Q: What does DD-PBE0 on HSE06 geometries give for O-site F adjacent to Zr-site Nb in baddeleyite (ZrO₂) (charge +1, spin 1/2, on the O site with 3 Zr at a mean 2.09 Å, about C1 symmetry, nucleus: Zr with 7 O at 2.05 to 2.29 Å, 3.37 Å from the atom with the most spin) (remark: hardly checked against measurements for such a metal; the isotropic part is numerically unsure by about 3 MHz; the isotropic part lacks core polarization)?
A: The a_iso(⁹¹Zr) is -7.31 MHz.